DFT results

Compound & Space group & System & Method & Distance from N to its farthest first-shell neighbor [Å] & Average Poisson strain [%] \\
\hline
GeSi2N4 & P21/m & -0.8% uniaxial strain along [010] & GGA-PBEsol & 1.850 & 0.156 \\